First-principles data

GaPdTlF6 [P312] by r2SCAN meta-GGA → thallium electric field gradient (V_zz) -6.47 ×10²¹ V/m², Tl quadrupolar asymmetry parameter η_Q 0.00, gallium electric field gradient (V_zz) 0.84 ×10²¹ V/m², Ga quadrupolar asymmetry parameter η_Q 0.00, unsigned quadrupole coupling constant (QCC) of Ga 3.48 MHz, highest pure quadrupole resonance frequency of gallium 1.74 MHz
N2H8ReF6 [P-3m1] by r2SCAN+rVV10 → nitrogen electric field gradient (V_zz) 0.28 ×10²¹ V/m², N quadrupolar asymmetry parameter η_Q 0.00, unsigned quadrupole coupling constant (QCC) of N 0.141 MHz, highest pure quadrupole resonance frequency of nitrogen 0.105 MHz, rhenium electric field gradient (V_zz) 4.10 ×10²¹ V/m², Re quadrupolar asymmetry parameter η_Q 0.00